First-principles data

| Crystal | Symmetry | Method | Result | lab value |
|---|---|---|---|---|
| Al2CaSiN4 | P21, No. 4 | DFT-r2SCAN | volumetric mass density 3.22 g cm⁻³; energy relative to the most stable decomposition products 163 meV/atom; cohesive energy Ec 5.53 eV/atom | - |
| Be4Ni3Co2Si2 | Immm, No. 71 | DFT-r2SCAN | volumetric mass density 5.97 g cm⁻³; energy relative to the most stable decomposition products 64 meV/atom; cohesive energy Ec 4.76 eV/atom; total density of states (TDOS) at EF 0.36 per eV per atom | - |
| AlPt5Fe3 | C2, No. 5 | DFT-r2SCAN | volumetric mass density 15.13 g cm⁻³; energy relative to the most stable decomposition products 108 meV/atom; cohesive energy Ec 5.53 eV/atom; total density of states (TDOS) at EF 0.44 per eV per atom | - |
| BeCd7PbSi7As12P4 | P1 | B3LYP | volumetric mass density 4.76 g cm⁻³; energy relative to the most stable decomposition products 44 meV/atom | - |
| Bi2Si3O9 | P63/m | DFT-r2SCAN | volumetric mass density 5.56 g cm⁻³; energy relative to the most stable decomposition products 3 meV/atom; cohesive energy Ec 5.60 eV/atom | - |
| Pd2CaB | P6222, No. 180 | DFT-r2SCAN | volumetric mass density 6.75 g cm⁻³; energy relative to the most stable decomposition products 77 meV/atom; cohesive energy Ec 4.69 eV/atom; total density of states (TDOS) at EF 0.49 per eV per atom | - |
| FeSnB2O6 | R-3, No. 148 | DFT-r2SCAN | volumetric mass density 4.95 g cm⁻³; energy relative to the most stable decomposition products 7 meV/atom; cohesive energy Ec 5.86 eV/atom | - |
| Hf2Y2O7 pyrochlore | - | DFT-PBEsol | volumetric mass density 7.62 g cm⁻³; energy relative to the most stable decomposition products 46 meV/atom | - |
| MgO | P63/mmc | DFT-r2SCAN | volumetric mass density 3.57 g cm⁻³; cohesive energy Ec 5.18 eV/atom | MgO (Fm-3m): density 3.579 g/cm³ (single crystal, 298 K), cohesive energy 5.39 eV per atom |
| Sb3AsI12Br8Cl24 | P-1, No. 2 | r²SCAN+D4 | volumetric mass density 3.56 g cm⁻³; energy relative to the most stable decomposition products 18 meV/atom | - |
| CrTa6O16 | Pm | DFT-r2SCAN | volumetric mass density 8.56 g cm⁻³; energy relative to the most stable decomposition products 52 meV/atom; cohesive energy Ec 7.15 eV/atom | - |
| LaGa2 | P6/mmm | DFT-r2SCAN | volumetric mass density 6.44 g cm⁻³; energy relative to the most stable decomposition products -73 meV/atom; cohesive energy Ec 4.02 eV/atom; total density of states (TDOS) at EF 0.45 per eV per atom | - |